{"compound": "Sc2In3N5", "space_group": "R3m", "method": "HSE06 hybrid DFT", "lattice constant a [Å]": 3.499, "lattice constant c [Å]": 42.46, "density [g/cm³]": 5.582, "mean distance to the nearest neighbour [Å]": 2.118, "shortest distance between two atoms [Å]": 2.084}
{"compound": "TaNbMo4P6", "space_group": "P-6m2", "method": "rev-vdW-DF2", "density of states within about 0.4 eV of the Fermi level [states/eV per atom]": 0.448}
{"compound": "Ba2ZnAl2", "space_group": "C2/m", "system": "Au substituting for Zn, 1 in 7", "method": "BEEF-vdW", "remark": "doubtful: it includes the strain energy of another functional's geometry", "substitution energy [eV]": -0.83}
{"compound": "IrRhNiAl3", "space_group": "P3m1", "system": "V_{Rh} (q = 0) center, pure-element reservoirs, 36-atom supercell", "method": "HSE06 hybrid DFT", "remark": "doubtful: it includes the strain energy of another functional's geometry", "defect formation energy [eV]": 1.70}
{"compound": "Al2NP", "space_group": "Cm", "method": "r2SCAN+D4", "energy of formation [eV/atom]": -0.97}
{"compound": "Ba2CoNaN", "space_group": "P4/mmm", "method": "AM05", "density of states within about 0.4 eV of the Fermi level [states/eV per atom]": 0.598}
{"compound": "AuAg2", "space_group": "Fddd", "system": "Pd_{Au} center, 1/8 substitution", "method": "DFT (PBEsol)", "substitution energy [eV]": -0.05}
{"compound": "CuMn2Sn2", "space_group": "Pmma", "method": "DFT (PBEsol)", "bulk modulus [GPa]": 115}
{"compound": "MgScNiCu", "space_group": "F-43m", "system": "Zr_{Sc} center, 1/8 substitution", "method": "DFT-LDA", "remark": "doubtful: it includes the strain energy of another functional's geometry", "substitution energy [eV]": 0.06}
{"compound": "(11-20) HfNiGe surface", "space_group": "P6_3mc", "system": "8.1 Å thick", "method": "r2SCAN meta-GGA", "work function [eV]": 4.30}
{"compound": "(001) Y2AgSe surface", "space_group": "Cmcm", "system": "6.2 Å thick", "method": "r2SCAN meta-GGA", "mean distance to the nearest neighbour [Å]": 2.844, "distance between the film's outermost nuclei [Å]": 4.342, "shortest distance between two atoms [Å]": 2.765}
{"compound": "(001) Mn5Co6Si surface", "space_group": "Immm", "system": "11.9 Å thick", "method": "HSE06 hybrid DFT", "density of states within about 0.2 eV of the Fermi level [states/eV per atom]": 0.308, "spin polarisation near the Fermi level [%]": -6.08, "largest spin moment on one atom [μB]": 3.983}
{"compound": "super-Cmcm indium(III) antimonide", "method": "r2SCAN meta-GGA", "remark": "doubtful: it relaxed to a cell whose proportions differ from the given one's by over 8%", "density of states within about 0.4 eV of the Fermi level [states/eV per atom]": 0.386}
{"compound": "magnesium heptaboride", "space_group": "C2/m", "system": "Lu_{Mg} center (2-fold site), 1/8 substitution", "method": "HSE06 hybrid DFT", "substitution energy [eV]": -1.06}
{"compound": "Ca6SO2Cl6", "space_group": "P-31m", "method": "HSE06+D3", "volume [Å³/atom]": 23.1}
{"compound": "Hf4Zr3N7", "space_group": "C2/m", "system": "V_{N} (q = 0) center (site 4 of 4), pure-element reservoirs, 42-atom supercell", "method": "r2SCAN meta-GGA", "remark": "doubtful", "defect formation energy [eV]": 3.63}